When the reaction O-[C3H9Si]* + Mo(NtBu)2(NMe2)2 → O-Mo(NtBu)2(NMe2)* + [C3H9Si]NMe2 (Mo(NtBu)2(NMe2)2 = bis(tert-butylimido)bis(dimethylamido)molybdenum) at a full inhibitor layer of (dimethylamino)trimethylsilane (bound by SiMe3(NMe2) + H* → SiC3H9* + C2H7N; 2.8 per nm²), less one molecule per cell, on amorphous SiO2 film surface with an areal OH density of 4.1/nm² (1.45 nm² cell, gas at 10 Pa) is calculated with transition-state theory on r²SCAN+rVV10 (remark: not checked against measurements; an unconfirmed saddle; one patch of a glass that a learned potential made; the slab has a lower form; with estimated vibrations), the lg(r_net / s⁻¹) per site, competing pathways excluded, T = 150 °C is -22.0, the lg(r_net / s⁻¹) per site, competing pathways excluded, T = 250 °C is -18.7 and the lg(r_net / s⁻¹) per site, competing pathways excluded, T = 350 °C is -16.4.